Calculated properties

Q: What does SevenNet-0 (machine-learned potential) give for In5NAs3Sb in R3m?
A: The lowest optical-branch frequency at the BZ center (negative for an imaginary mode) is 21.27 cm-1.

Task: estimate the r2SCAN result for vanadium dioxide in Fm-3m (remark: doubtful).
Answer: lowest optical-branch frequency at the BZ center (negative for an imaginary mode) -126.6 cm-1

Task: estimate the r2SCAN result for Ba2LaRuO6 in R-3 (+1.5% biaxial strain in the (0001) plane) (remark: not the ground state).
Answer: lowest optical-branch frequency at the BZ center (negative for an imaginary mode) 71.67 cm-1

Q: What does GFN1-xTB (tight binding) give for ruthenium (uniaxial [0001] strain of +3%, laterally clamped)?
A: The lowest optical-branch frequency at the BZ center (negative for an imaginary mode) is 124.8 cm-1.